Calculated properties

According to SOGGA11, Ba2Al3GaO8 in P3, No. 143 (remark: doubtful: the cell and its end members may not have kept one structure) has an energy relative to the composition-weighted average of BaAl2O4 and BaGa2O4 in their P6322 forms of 2.334 meV per atom.